First-principles data

r2SCAN gives an O atom (bonded to 3 In; 2.91 Å from the defect) at an O vacancy (charge 0; the missing O was bonded to 2 In, 1 Ga and 1 Zn; nearest metals Ga at 1.6 Å, In at 1.9 Å, Zn at 2.0 Å, In at 2.3 Å and In at 3.6 Å) in a-InGaZnO$_{4}$ obtained at a quenching rate of 270 K ps⁻¹ (remark: not checked against measurements; a learned potential made the glass; with the core hole its sign may differ) an initial-state contribution to the O 1s binding energy shift from the average over O atoms in the defect-free film of -0.34 eV and a ΔE$_{B}$(O 1s, initial state) with respect to the same site in the defect-free cell of 0.06 eV.